Simulation summary

At the DFT-r2SCAN level, La2Au2Ga3 in C2/m, no. 12 shows a Ga 4s electron count per atom (filled states) of 1.1, an occupied Ga 4s band center relative to the Fermi level of -6.41 eV, a Ga 4p electron count per atom (filled states) of 2.2 and an occupied Ga 4p band center relative to the Fermi level of -2.85 eV.
According to DFT-r2SCAN, RuPtAg in P4/nmm, no. 129 has a resistivity–mean free path product along the worst axis of 19.1 ×10⁻¹⁶ Ω m².
According to DFT-r2SCAN, Nb3V8Mo in P3m1, no. 156 has a Nb 4d electron count per atom (filled states) of 4.3, an occupied Nb 4d band center relative to the Fermi level of -1.68 eV, a V 3d electron count per atom (filled states) of 4.0, an occupied V 3d band center relative to the Fermi level of -1.42 eV, a Mo 4d electron count per atom (filled states) of 5.3 and an occupied Mo 4d band center relative to the Fermi level of -1.88 eV.
According to DFT-r2SCAN, Ba6ZnRu2O12 in C2/m, no. 12 has an electron m* (∥ b) of 6.1 m0 and a me*[001] of 19 m0.
According to DFT-r2SCAN, BeThN2 in Cmcm has a mean Bader charge on beryllium atoms of 1.70 e, a mean Bader charge on thorium atoms of 2.43 e and a mean Bader charge on nitrogen atoms of -2.07 e.
At the DFT-r2SCAN level, ScTi2V in P4/mmm, no. 123 shows an Im ε_inter at ħω = 0.5 eV of 23, an Im ε_inter at ħω = 0.75 eV of 30, an Im ε_inter at ħω = 1 eV of 36, an Im ε_inter at ħω = 1.25 eV of 30, an Im ε_inter at ħω = 1.5 eV of 20 and an Im ε_inter at ħω = 2 eV of 20.
According to r2SCAN+rVV10, Rb3TlO2 in Pmmn, no. 59 has an electron effective mass along the a axis of 0.33 m0 and a me*[001] of 3.0 m0.
According to DFT-r2SCAN, ZnAl2Se2S2 in Pm, no. 6 has a G of 25.4 GPa, a tensile modulus of 63.9 GPa, a Poisson's ratio of 0.26, a density ρ of 3.51 g/cm³, a modulus of hydrostatic compression of 43.3 GPa and an AU of 0.49.
At the r2SCAN+U level, BaMnF6 in R-3, no. 148 shows an in-plane electron effective mass m*ab of 3.9 m0 and a me*[001] of 9.8 m0.
At the DFT-HSE06 level, AsTe in P-1, no. 2 shows a calculated E_gap of 0.3 eV.
At the DFT-HSE06 level, Sr2CrTaO6 in I4/m, no. 87 shows a max abs(m) in Cr atomic spheres of 2.42 Bohr magnetons.
At the DFT-r2SCAN level, BaPtGe2 in Cmcm, no. 63 shows a Vzz at the Ba nucleus of 2.62 ×10²¹ V/m², a Ba quadrupolar asymmetry parameter ηQ of 0.06, a magnitude of CQ(Ba) of 14.9 MHz and a position of the highest-frequency peak in the barium NQR spectrum of 7.47 MHz.
According to DFT-r2SCAN, Ba3Rh4Sn4 in I-43m, no. 217 has a Ba 5p electron count per atom (filled states) of 5.9, an occupied Ba 5p band center relative to the Fermi level of -13.69 eV, a Rh 4d electron count per atom (filled states) of 8.5, an occupied Rh 4d band center relative to the Fermi level of -2.23 eV, a Sn 5s electron count per atom (filled states) of 1.6 and an occupied Sn 5s band center relative to the Fermi level of -7.42 eV.
According to DFT-r2SCAN, LaNb6Sn6 in Immm, no. 71 has a La 5d projected DOS at the Fermi level (states/eV per La atom) of 0.12, a La 4f projected DOS at the Fermi level (states/eV per La atom) of 0.055, a Nb 4d projected DOS at the Fermi level (states/eV per Nb atom) of 0.44, a Sn 5s projected DOS at the Fermi level (states/eV per Sn atom) of 0.017 and a Sn 5p projected DOS at the Fermi level (states/eV per Sn atom) of 0.16.
At the DFT-r2SCAN level, Ti2Ir2PdCuAl2 in P-4m2, no. 115 shows a σ_abs/V for a small spherical nanoparticle in water at λ = 400–700 nm of 12 μm²/μm³ and a σ_abs/V for a small spherical nanoparticle in water at λ = 700–1350 nm of 5.6 μm²/μm³.
At the DFT-r2SCAN level, Ca6AgIn2 in P42/mnm, no. 136 shows an electronic DOS at the Fermi energy of 0.32 per eV per atom.
At the DFT-r2SCAN level, V2NiRh in P4/mmm, no. 123 shows a resistivity–mean free path product along the worst axis of 6.39 ×10⁻¹⁶ Ω m².
According to DFT-r2SCAN, WSb2O6 in P-1, no. 2 has a bulk elastic modulus of 54 GPa.
At the DFT-r2SCAN level, CaPd5Ga2 in Immm, no. 71 shows a mean imaginary part of the interband dielectric function from 800 to 2500 nm of 30.
At the r2SCAN+rVV10 level, Tl2Rh2USe6 in C2/m, no. 12 shows a saturation magnetisation μ_0M_s of 0.081 T and an electron spin polarisation at εF of 61 %.
At the r2SCAN+U+rVV10 level, RbCuMnBr6 in C2, no. 5 shows a Curie–Weiss temperature of 35 K.
According to DFT-r2SCAN, RhPt4 in R-3m, no. 166 has an electronic DOS at the Fermi energy of 1.26 per eV per atom.
According to r2SCAN+rVV10, rubidium monophosphide in Pnma, no. 62 has a mean Bader charge on rubidium atoms of 0.72 e and a mean Bader charge on phosphorus atoms of -0.72 e.
According to DFT-r2SCAN, Y4Ru3Cu in P4/mmm, no. 123 has a reflectivity (450 nm) of 44 %, a reflectivity (550 nm) of 50 %, a reflectivity (633 nm) of 55 % and a reflectivity (650 nm) of 56 %.